clean (110) surface of molybdenum, C atom (bonded to 2 H, N and C; one of 3 alike) of intact adsorbed NEt3, surface concentration Γ = 0.89 nm⁻² by r2SCAN ΔSCF on r2SCAN+rVV10 geometries (remark: not checked against measurements) → core-level C 1s binding-energy shift (relative to C bonded to 2 H, N and C in gaseous NEt3, after adding the adsorbate-free surface's work function) -0.58 eV, initial-state part of the C 1s shift (relative to C bonded to 2 H, N and C in gaseous NEt3, after adding the adsorbate-free surface's work function) 2.00 eV, final-state (screening) part of the C 1s shift (relative to C bonded to 2 H, N and C in gaseous NEt3, after adding the adsorbate-free surface's work function) -2.58 eV
clean β-Si3N4(0001) slab, C atom (bonded to 2 O and C, and to N of the surface) of intact adsorbed acetic acid, surface concentration Γ = 0.67 nm⁻² by PBEsol ΔSCF on r2SCAN+rVV10 geometries (remark: not checked against measurements; the surface is metastable, as it has a lower form; at best metastable, as a reacted form is lower) → C 1s core-level shift with respect to C bound to 2 O and another C in gaseous AcOH -0.62 eV
clean (0001) surface of ruthenium, C atom (bonded to 2 H, C and I) of intact adsorbed EtI, surface concentration Γ = 0.99 nm⁻² by RPBE ΔSCF on r2SCAN+rVV10 geometries (remark: not checked against measurements; at best metastable, as a reacted form is lower) → core-level C 1s binding-energy shift (relative to C bonded to 2 H, C and I in gaseous EtI, after adding the adsorbate-free surface's work function) -2.74 eV
silanol-terminated SiO2 (α-cristobalite, (101) face) with 4.9 single ≡Si–OH sites per nm², C atom (in C16H36MgN4; bonded to 3 H and C; C-C 1.50 Å; one of 2 alike) of reacted bis(N,N'-diisopropylacetamidinato)magnesium (turned into C16H36MgN4 (with H2 from the slab, on O)), surface concentration Γ = 0.61 nm⁻² by HSE06 ΔSCF on r2SCAN+rVV10 geometries (remark: not checked against measurements; other products may be lower) → core-level C 1s binding-energy shift (relative to C bonded to 3 H and C in gaseous Mg(iPr-amd)2, 1.51 Å from its heavy neighbour) 1.14 eV
Si(100)-(2×1):H with H–Si–Si–H dimers, C atom (in C2H6N; bonded to 3 H and N; one of 2 alike) of the adsorbed product of the step Si-H* + HfCp(NMe2)3 → Si-NMe2* + HfH(C5H5)(NMe2)2, surface concentration Γ = 0.85 nm⁻² by HSE06 ΔSCF on r2SCAN+rVV10 geometries (remark: not checked against measurements; the product may have lower forms) → XPS C 1s chemical shift referenced to C bonded to 3 H and one N in gaseous tris(dimethylamido)cyclopentadienylhafnium -0.64 eV
amorphous HfO2 with 6.7 OH per nm², C atom (bonded to 3 H and N; one of 2 alike) of intact adsorbed SiMe3(NMe2), coverage 0.84 per nm² by HSE06 ΔSCF on r2SCAN+rVV10 geometries (remark: not checked against measurements; one small patch, and a learned potential made the glass) → C 1s BE shift referenced to C attached to 3 H and one N in TMSDMA vapor -1.07 eV
bare monoclinic ZrO2(-111), C atom (bonded to H, 2 C and Ru; one of 7 alike) of intact adsorbed Ru(EtCp)2, coverage 0.75 per nm² by PBEsol ΔSCF on r2SCAN+rVV10 geometries (remark: not checked against measurements) → core-level C 1s binding-energy shift (relative to C bonded to H, 2 C and Ru in gaseous Ru(EtCp)2, 1.43, 1.43 and 2.18 Å from its heavy neighbours) 0.06 eV
Ir(111) slab with a p(2×2) array of O adatoms in threefold fcc positions (¼ monolayer), C atom (in C6H19N3Si; bonded to 3 H and N; one of 6 alike) of reacted SiH(NMe2)3 (rearranged), surface concentration Γ = 0.98 nm⁻² by r2SCAN ΔSCF on r2SCAN+rVV10 geometries (remark: not checked against measurements; other products may be lower) → ΔE_B(C 1s) relative to gas-phase 3DMAS (C bound to 3 H and N), with Φ of the adsorbate-free surface added to the adsorbate's E_B 0.21 eV, initial-state part of the C 1s shift (relative to C bonded to 3 H and N in gaseous SiH(NMe2)3, after adding the adsorbate-free surface's work function) 2.48 eV, final-state (screening) part of the C 1s shift (relative to C bonded to 3 H and N in gaseous SiH(NMe2)3, after adding the adsorbate-free surface's work function) -2.27 eV